Computed values

We ran v2-sregTM on B4N3Sb (Amm2) (cell parameters taken from B4N3As) and found that its density of states within about 0.2 eV of the Fermi level is 0.091 states/eV per atom.

When 1T-Nb2CS2 (P-3m1) (at 1.5 GPa) is calculated with r²SCAN+D3(BJ), the density of states within about 0.2 eV of the Fermi level is 0.281 states/eV per atom.